Calculated properties

1. zincblende Si0.5Ge0.5, chromium interstitial defect (Cr_{i}), ordered alloy, +1 charge state, S = 5/2, approximately Td symmetry: DD-PBE0 on HSE06 geometries net spin magnetization summed over all Cr sites 3.84 electrons, net spin magnetization summed over all Ge sites 0.54 electrons, net spin magnetization summed over all Si sites 0.62 electrons
2. hexagonal La2O3 [P-3m1, No. 164], chromium on the lanthanum site (Cr_{La}), charge state +1, S = 1, approximately C_3v symmetry: PBEsol on HSE06 geometries net spin magnetization summed over all Cr sites 1.77 electrons, net spin magnetization summed over all La sites 0.04 electrons, net spin magnetization summed over all O sites 0.19 electrons
3. MgO, chromium on the magnesium site (Cr_{Mg}), charge state +2, spin S = 1, roughly C2h local symmetry: PBEsol on HSE06 geometries net spin magnetization summed over all Cr sites 1.90 electrons, net spin magnetization summed over all Mg sites 0.02 electrons, net spin magnetization summed over all O sites 0.08 electrons